Simulation summary

r2SCAN meta-GGA run on Ga₃PdRh₂Sc₃ (P-62m), (10-10)-oriented surface, thickness t = 6.2 Å finished: mean distance to the nearest neighbour = 2.578 Å, distance between the film's outermost nuclei = 4.598 Å, shortest distance between two atoms = 2.515 Å
r2SCAN meta-GGA run on Ga₃VNb₄ (I4/mcm), (101)-oriented surface, thickness t = 6.7 Å finished: mean distance to the nearest neighbour = 2.594 Å, distance between the film's outermost nuclei = 5.601 Å, shortest distance between two atoms = 2.291 Å